Calculated properties

Crystal, Symmetry, System, Method, Result, observed
CuHgInTe3, P2221, -, HSE06, magnetic moment 0.00 μB per atom, -
Cs2I3O8(IO3), P2_1, temperature: 300, Boltzmann equation in the hybrid HSE06, "mean lattice thermal conductivity at 300 K by the Boltzmann equation in HSE06 0.56 W/(m K); lattice thermal conductivity in its worst direction at 300 K by the Boltzmann equation in HSE06 0.45 W/(m K); ratio of the best direction's lattice thermal conductivity to the worst's at 300 K by the Boltzmann equation in HSE06 1.65; mean width of the phonons, as a share of their frequency, at 300 K by the Boltzmann equation in HSE06 6.32 %; share of the lattice thermal conductivity that is tunnelling between modes at 300 K by the Boltzmann equation in HSE06 45.58 %", -
MoTeSe(001) surface, Pbca, -, r²SCAN, surface energy 0.04 J/m², -
FeGeSi, Cmce, "wavelength: 940, thickness: 600, diameter: 5, bias: 1.2, gap: HSE06, bands: hse06", AMSET (on HSE06's bands), mobility of electrons in the photodiode 9.8 cm²/(V s); mobility of holes in the photodiode 970.4 cm²/(V s), -
Ba2OSe, Pmmn, -, r2SCAN+rVV10, magnetic moment 0.00 μB per atom, -
Li6Mg2SnS6, R-3, -, r²SCAN, formation energy -1.36 eV per atom, -
Ba2Te7O16(11-1) surface, C2, -, r²SCAN, surface energy 0.32 J/m², -
GaAl2Si2C2N3, Imm2, -, r²SCAN, calculated least direct gap 2.49 eV, -
Ni3CuGe2, P6/mmm, -, PBEsol, bulk modulus 157 GPa, -
Li4CuZnGe2(101) surface, P-4m2, -, r2SCAN+rVV10, surface energy 0.91 J/m², -
ScPtZn, Cmcm, -, PBEsol, phonon-limited resistivity at 300 K along the best direction 9.17 μΩ cm; ratio of the highest to the lowest resistivity by direction 2.40; phonon-limited resistivity at 77 K by Ziman's formula 2.40 μΩ cm; rise of the phonon-limited resistivity with temperature at 300 K 0.359 % per K; Drude lifetime of the electrons at 300 K 14.1 fs; plasma energy in PBEsol 4.93 eV, -
Ti2Re, I4/mmm, -, r²SCAN, formation energy -0.33 eV per atom, -
ordered Mg0.5Zn0.5S, R3m, -, r²SCAN, formation energy -1.29 eV per atom, -
Sr2GeI2(60-1) surface, C2/m, -, r²SCAN, surface energy 0.29 J/m², -
BeSiS3, I-42d, -, r²SCAN, volume 18.1 Å³ per atom, -
LaMg5Sb9Se9S11, Cm, -, r²SCAN, magnetic moment 0.00 μB per atom, -
silver monoiodide, F-43m, -, "r2SCAN with the gap of HSE06, with independent particles", film's extinction coefficient k at 193 nm 1.23; film's refractive index n at 193 nm 2.71, -
BiMg2GaO6, R3, -, r²SCAN, formation energy -2.05 eV per atom, -
Zn3As2, P-1, temperature: 300, Boltzmann equation in the hybrid HSE06, "mean width of the phonons, as a share of their frequency, in HSE06 at 300 K 11.5 %", -
AgBiTeSe, R3m, "temperature: 300, bands: hse06, doping: 20", r2SCAN's bands fitted to HSE06's (with spin-orbit coupling), "band gap of the bands used, in HSE06 with spin-orbit coupling, negative for an overlap 0.28 eV", -
SrLaVO5, P2_1/c, -, HSE06, calculated least direct gap 4.57 eV, -
iron monoxide, P4_2/mmc, -, r2SCAN+U, bulk modulus 143 GPa, "FeO (cubic wustite, Fm-3m): bulk modulus 149 GPa (298 K, isothermal, nonstoichiometric Fe_xO with x = 0.90-0.98, fitted with pressure derivative 3.5, hydrostatic X-ray compression)"
NiBe2Al4, Cmcm, -, PBEsol, bulk modulus 114 GPa, -
sulvanite-type copper tantalum telluride, -, "temperature: 600, bands: hse06, carriers: electrons, doping: 19", "AMSET without the carriers' screening of phonons (r2SCAN's bands fitted to HSE06's, with spin-orbit coupling)", share of polar phonons in the pure crystal's scattering of electrons at 600 K 74 %; rate at which polar phonons scatter electrons in the pure crystal at 600 K 20.9 per ps; conductivity with 10¹⁹ electrons per cm³ at 600 K by AMSET 46 S/cm; Seebeck coefficient with 10¹⁹ electrons per cm³ at 600 K by AMSET -514 μV/K, -